{"formula": "amorphous ternary oxide containing indium and zinc in a mole ratio of 1 to 2", "case": "O atom (neighbours Zn at 1.88 Å (which has 3 O), Zn at 1.99 Å (4 O), Zn at 2.14 Å (4 O), In at 2.20 Å (6 O); 3.05 Å from the defect) at an O vacancy (charge +2; the missing O was bonded to 4 Zn; nearest metals Zn at 2.0 Å, Zn at 2.1 Å, Zn at 2.3 Å, Zn at 2.5 Å and Zn at 3.5 Å), 1 eV smearing, energy calibration from the experimental ZnO peak position", "xc": "LAK with a full core hole on r²SCAN geometries", "remark": "not checked against measurements; a learned potential made the glass; includes a lasting rearrangement of the glass", "peak absorption cross section at the oxygen K edge (1st peak out of 3) [Mb]": 1.08, "O K-edge XAS peak cross-section (peak 2 of 3) [Mb]": 0.74, "absolute height of the 3rd of 3 oxygen K-edge absorption peaks [Mb]": 0.37}
{"formula": "CH2 adsorbed on Ir(111) precovered with 7.8 Cl per nm²", "case": "1.03 nm² cell", "xc": "r²SCAN+rVV10//rev-vdW-DF2", "remark": "the same calculation in rev-vdW-DF2 missed its lab check on clean surfaces; the layer rearranges into a higher form than its reference, and a lower one may exist; an adsorbed state may be short-lived; the search may have missed a lower arrangement of the layer", "ΔΔE_ads vs. clean surface (positive = weaker binding) [eV]": 0.83}
{"formula": "α-aluminum oxide", "case": "Zn-H pair (Zn(Al)–H(i)), charge +1, spin 1/2, about C1 symmetry, nucleus: O with 3 Al at 1.87 to 1.90 Å and 1 Zn at 2.23 Å, 2.63 Å from the atom with the most spin", "xc": "r²SCAN on HSE06 geometries", "remark": "in a test radical the isotropic part was over 25% off the all-electron value", "¹⁷O hyperfine coupling (Axx + Ayy + Azz)/3 [MHz]": -9.00, "axial component of the ¹⁷O hyperfine tensor, (A∥ − A_iso)/2 [MHz]": -7.91}
{"formula": "HZO", "sg": "Pc", "case": "Al-H pair (Al(Hf)–H(i)), polar orthorhombic phase, Hf and Zr in alternate (001) planes, charge -1, spin 1/2, about C1 symmetry, nucleus: O with 2 Hf at 2.13 to 2.26 Å and 2 Zr at 2.15 to 2.21 Å, 2.21 Å from the atom with the most spin", "xc": "HSE", "remark": "this charge is never the stable one", "¹⁷O principal hyperfine coupling constant (smallest in magnitude) [MHz]": -1.03, "intermediate-magnitude principal value of the ¹⁷O hyperfine tensor [MHz]": -1.77, "¹⁷O principal hyperfine coupling constant (largest in magnitude) [MHz]": -16.9, "core correction A1c to the ¹⁷O Fermi-contact hyperfine coupling [MHz]": 2.96}